Simulation summary

tetragonal ClH₄InNa₂O₄ [P4/nmm, #129]
functional: MACE-MPA-0+D3(BJ) (machine-learned potential)
bulk modulus: 29 GPa

tetragonal CoCr₂Ge [P4/mmm, #123]
functional: HSE03
remark: without LO-TO splitting
highest zone-center phonon: 332 cm⁻¹

orthorhombic Ag₂GeSSe₂ [Cmc2₁, #36]
functional: PBEsol
density of states within about 0.4 eV of the Fermi level: 0.107 states/eV per atom

rhombohedral NiPt₃Te₈ [R3̄m, #166]
functional: OFR2
density of states within about 0.4 eV of the Fermi level: 0.388 states/eV per atom

cubic Na₂O₆RuSc [Fm3̄m, #225]
functional: LDA
formation energy: -2.1 eV per atom

orthorhombic CoH₅La [Immm, #71], external pressure of 2 GPa
functional: r2SCAN
volume: 9 Å³ per atom

tetragonal CdCrO₁₀Si₄ [P4/ncc, #130]
functional: HISS
computed band gap: 4.9 eV

cubic Mo₂Ta [Fd3̄m, #227], constrained to the TaCr₂ lattice
functional: HSE06
density of states within about 0.2 eV of the Fermi level: 0.821 states/eV per atom
shear modulus (Hill average): 72.92 GPa
Young's modulus (Hill average): 209.6 GPa
elastic constant C11: 620.1 GPa
elastic constant C12: 521.9 GPa
elastic constant C44: 95.07 GPa